First-principles data

zinc-blende CdTe [F-43m], -1.6% uniaxial strain along [001] by HSE06 hybrid DFT -> computed electronic band gap 1.42 eV; vs measured: unstrained CdTe (cubic, F-43m): band gap = 1.44 eV (direct)
Cd3BiNAs2 [P-6m2] by rSCAN -> computed electronic band gap 0.00 eV
BiAlO3 [P63/mmc] by DFT (PBEsol) -> computed electronic band gap 1.22 eV
LuZn3PAs2 [P-6m2], +0.5% strain applied along the [0001] axis by PBE0@PBE -> computed electronic band gap 2.24 eV